Task: estimate the r²SCAN + T-matrix and Boltzmann transport result for a Cu-for-C substitution (Cu_C) in 4H-SiC (4H polytype, C k site, charge state +3, Cu relaxed off-site, free-carrier scattering neglected, defect concentration 1×10²⁰ cm⁻³, directionally averaged) (remark: this method missed its lab check on dopants that give free carriers; the defect's scattering is probably a little low; may not be converged in the phonon mesh).
Answer: relative lowering of the 300 K lattice thermal conductivity 66 % and increase in inverse thermal conductivity at 300 K 4.4 m K/kW

Q: What does harmonic transition-state theory on r²SCAN+rVV10//rev-vdW-DF2 give for the reaction CH4* → CH3* + H* on Al-terminated RuAl(100) precovered with 5.6 CH3 per nm² (A = 1.07 nm²) (remark: the same calculation in rev-vdW-DF2 missed its lab check on clean surfaces' barriers; the layer rearranges into a higher form than its reference, and a lower one may exist)?
A: The log10 of the backward rate constant in site⁻¹ s⁻¹ at 300 °C and unit coverages is 3.2.

Q: What does detailed balance with unit sticking on r²SCAN+rVV10//rev-vdW-DF2 give for Cu(hfac)2 adsorbed on Cu(111) (hfac: hexafluoroacetylacetonate) (remark: the same calculation in rev-vdW-DF2 missed its lab check on binding energies)?
A: The log10 of the rate constant for desorption in s⁻¹ at 200 °C is -4.2, the log10 of the rate constant for desorption in s⁻¹ at 300 °C is -0.5 and the log10 of the rate constant for desorption in s⁻¹ at 400 °C is 2.1.

Q: What does DFT-PBEsol give for Lu3Ir3Ga8 in #71 (crystal structure from r²SCAN, cell edges a, b, c in order of increasing length)?
A: The G/A (ballistic) across (111) is 0.413 ×10¹⁵ S/m².

Q: What does PBE0-D3(BJ) give for gaseous BCl2(NEt2)?
A: The r(B-Cl) between the central atom and the ligand is 1.770 Å, the r(B-N) between the central atom and the ligand is 1.385 Å, the q_IAO of the central B is 0.21 e and the net Bader charge on the B center is 2.11 e.

Task: estimate the ωB97M(2)//PBE0-D3(BJ) result for the gas-phase reaction [Zr(SH)4]2 → 2 Zr(SH)4 (remark: not checked against measurements).
Answer: heat of dissociation at 298 K 151.6 kJ mol⁻¹

Q: What does r²SCAN+rVV10//rev-vdW-DF2 give for SiH3SiH2(ads) → SiH3(ads) + SiH2(ads) on mixed-terminated (Co/Si) CoSi2(110) (remark: not checked against measurements; a bond is so stretched that an adsorbate may be little more than its pieces)?
A: The reaction energy with each species adsorbed separately is -0.15 eV.

Q: What does transition-state theory on optB88-vdW//r²SCAN+rVV10 give for the reaction Ru(C6H6)(chd) → Ru(chd)* + C6H6* (Ru(C6H6)(chd) = (benzene)(1,3-cyclohexadiene)ruthenium) at a full inhibitor layer of butanethiol (bound by BuSH → C4H9S* + ½ H2; 5.6 per nm²) on bare TiN(100) surface (1.78 nm² periodic slab, gas held at 10 Pa) (remark: not checked against measurements; from a constrained structure, not a true saddle; its electronic state is in doubt; the final products' energy is unknown; the inhibitors move aside, over an unknown barrier; the reference layer relaxed to a lower form; with estimated vibrations)?
A: The log10 of the net turnover frequency in s⁻¹ at 150 °C, neglecting competing reactions is -71.3, the log10 of the net turnover frequency in s⁻¹ at 250 °C, neglecting competing reactions is -57.8 and the log10 of the net turnover frequency in s⁻¹ at 350 °C, neglecting competing reactions is -48.7.

Q: What does HSE06 on r²SCAN geometries give for an O atom (bonded to 2 In, 1 Ga and 1 Zn at 1.93 to 2.24 Å) in In-Ga-Zn oxide (amorphous, 2:1:1 metal atomic ratio) (quenched sample no. 3, free of defects) (remark: such values missed their lab check; a learned potential made the glass)?
A: The ¹⁷O quadrupolar coupling constant C_Q is -1.17 MHz.

Task: estimate the rev-vdW-DF2//r²SCAN+rVV10 result for the etch step *NbCl3 + *Cl → NbCl4(g) (the Nb is an adatom, and takes Cl from the terrace) on Nb(110) with 4.9 Cl per nm² on its terrace (1.23 nm² cell) (remark: not checked against measurements; the open-shell product is less sure).
Answer: overall energy barrier, desorption included (largest energy rise from any state to any later state) 4.89 eV

Task: estimate the PBEsol on HSE06 geometries result for an oxygen divacancy (V_O–V_O) in cubic Y2O3 in #206 (defect charge -1, electron spin 1/2, point symmetry ~C2).
Answer: total oxygen spin population 0.28 electrons and total yttrium spin population 0.72 electrons

Q: What does rev-vdW-DF2//r²SCAN+rVV10 give for MoO2Cl2 adsorbed on a full inhibitor layer of butanethiol (bound by BuSH + OH* → C4H9S* + H2O; 3.3 per nm²), less one molecule per cell, on amorphous HfO2 with 6.7 OH per nm² (1.19 nm² cell) (remark: not checked against measurements; one patch of a glass that a learned potential made)?
A: The adsorption energy of the intact molecule, negative when bound is -0.99 eV.